Calculated properties

compound; symmetry; theory; net magnetic moment μ [Bohr magnetons per atom]
CaSiO3; R-3; r²SCAN; 0.00